{"compound": "Y8CSe3S4", "space_group": "R-3m, rhombohedral", "method": "DFT (LDA)", "density of states within about 0.4 eV of the Fermi energy [states/eV per atom]": 0.355}
{"compound": "V-Ir compound V7Ir", "space_group": "I4/mmm, tetragonal", "system": "neutral vanadium on the iridium site, 32-atom cell", "method": "DFT-r2SCAN", "density of states within about 0.4 eV of the Fermi energy [states/eV per atom]": 1.147}
{"compound": "K2PdF6", "space_group": "P-3m1", "system": "neutral F vacancy, 27-atom cell", "method": "DFT (LDA)", "total spin magnetic moment of the cell [μ_B]": 1, "maximum spin magnetic moment on a single atom [μ_B]": 0.465}
{"compound": "V15Ru", "space_group": "Pm-3m", "system": "neutral V vacancy (site 3 of 4), 32-atom cell, Ru-rich", "method": "r²SCAN+SOC", "E_form [eV]": 2.82}
{"compound": "ruthenium indium oxide RuInO4", "space_group": "P2/c, monoclinic", "method": "DFT-PBEsol", "remark": "not the ground state; doubtful", "lowest zone-center optical phonon frequency (negative if imaginary) [cm^-1]": 118.3}
{"compound": "SrLaFeSnO6", "space_group": "Pc, monoclinic", "system": "substitutional manganese on the iron site, 1 in 4", "method": "DFT-r2SCAN", "remark": "not the ground state", "substitutional energy [eV]": -0.92}
{"compound": "Rh-Ir-Pt compound Rh15Ir2Pt19", "space_group": "P-1, triclinic", "system": "far pair", "method": "DFT-HSE06", "density of states within about 0.4 eV of the Fermi energy [states/eV per atom]": 1.111}
{"compound": "PtNb2S4Se2", "space_group": "C2/m, monoclinic", "system": "neutral sulfur vacancy (next to 3 Nb), 27-atom cell, from the pure elements", "method": "PET-OMAD-S (machine-learned potential)", "remark": "doubtful: it includes the strain energy of another functional's geometry", "E_form [eV]": 1.76}
{"compound": "cadmium mercury sulfide CdHgS2", "space_group": "I-42d, tetragonal", "system": "(110) surface, 8.3 Å film", "method": "HISS", "calculated energy gap [eV]": 2.43}
{"compound": "ZrCoSi", "space_group": "P4/nmm", "system": "(100) surface, 9.3 Å film", "method": "DFT (LDA)", "remark": "doubtful: it includes the strain energy of another functional's geometry", "surface energy per unit area [J m⁻²]": 2.59}
{"compound": "Ta3Zn2N", "space_group": "P4132", "system": "Zr substituting for Ta, 1 in 12", "method": "DFT-HSE06", "calculated occupied-unoccupied gap [eV]": 0.000}
{"compound": "NaGeSbO5", "space_group": "C2/c", "system": "Al substituting for Ge, 1 in 6", "method": "optB88-vdW", "remark": "doubtful: it includes the strain energy of another functional's geometry", "substitutional energy [eV]": -1.89}
{"compound": "InAlO3", "space_group": "Pnma", "system": "(100) surface, 5.2 Å film", "method": "DFT-HSE06", "calculated energy gap [eV]": 3.03}
{"compound": "La-In-Ga compound La4InGa2", "space_group": "R-3m, rhombohedral", "method": "r²SCAN+SOC", "average volume per atom [Å³/atom]": 30.5}
{"compound": "Ti3Ir2NiIn2Al", "system": "(010) slab, about 13 Å thick (on the ordered crystal's own axes), with Pb for the outermost In", "method": "DFT-r2SCAN", "work function φ [eV]": 4.23}
{"compound": "Ti-Rh-Cu-Sn compound TiRhCuSn", "space_group": "F-43m, cubic", "system": "(110) surface, 8.8 Å film", "method": "DFT-HSE06", "remark": "doubtful: it includes the strain energy of another functional's geometry", "surface energy per unit area [J m⁻²]": 1.66}